Calculated properties

At the HSEsol level, ordered Cs0.5Na0.5GaTe2 (I422) shows a theoretical band gap of 1.36 eV. According to r2SCAN, ThRhH5 (P21) has a theoretical band gap of 1.63 eV. At the HSE06 level, RbMn2I3Br2 (C2) shows a theoretical band gap of 4.62 eV. According to DD-r2SCANH with spin-orbit coupling, Na5InO4 (Pmmn) has a theoretical band gap of 5.04 eV.